First-principles data

Hf2ZrNi2Pd2As4 (Fmm2) | HSE06 | energy of mixing from Hf2ZrNi4As4 and Hf2ZrPd4As4 in the I-42m structure: 9.138 meV/atom
Hf2ZrNi3PdAs4 (Cm) | HSE06 | energy of mixing from Hf2ZrNi4As4 and Hf2ZrPd4As4 in the I-42m structure: 5.984 meV/atom